Simulation summary

crystal	case	method	remark	Ru 3d5/2 BE shift from the substrate signal [eV]	initial-state contribution to the Ru 3d5/2 core-level shift relative to the substrate peak [eV]	Ru 3d5/2 core-level shift from the substrate line (final-state part only) [eV]
clean (110)-oriented RuAl surface	surface Ru atom (bonded to H, 6 Al and 4 Ru, and to As of the adsorbate; 0.1 Å above the adsorbate-free surface's top heavy atom; one of 2 alike) beside reacted AsH3 (split into AsH (on Al and Ru) and 2 × H (on Ru)), surface concentration Γ = 1.00 nm⁻²	r2SCAN ΔSCF on r2SCAN+rVV10 geometries	its lab check passed, but had no case like this; other products may be lower	0.35	0.33	0.02